Simulation summary

Zr$_{2}$CaF$_{10}$ in C2/c by r2SCAN meta-GGA -> conduction-band effective mass 4.20 m_e
scandium aluminum selenide (ScAlSe₃) in Pnma by r2SCAN+rVV10 -> Sc 3d orbital occupancy per atom 1.6, Al 3p orbital occupancy per atom 1.7, Se 4p orbital occupancy per atom 4.7, mean energy of the filled selenium 4p states measured from the valence band edge -2.10 eV
In$_{2}$Ba$_{5}$As in I4/mcm by r2SCAN meta-GGA -> 5d-projected local density of states at the Fermi level per eV per barium atom 0.49, 5s-projected local density of states at the Fermi level per eV per indium atom 0.023, 5p-projected local density of states at the Fermi level per eV per indium atom 0.84, 4s-projected local density of states at the Fermi level per eV per arsenic atom 0.006, 4p-projected local density of states at the Fermi level per eV per arsenic atom 0.061
Ga$_{2}$PtNiTi$_{2}$ in P$\bar{6}$m2 by r2SCAN meta-GGA -> average Bader volume of Ti 10.4 Å^3, average Bader volume of Ni 15.5 Å^3, average Bader volume of Pt 22.1 Å^3, average Bader volume of Ga 14.3 Å^3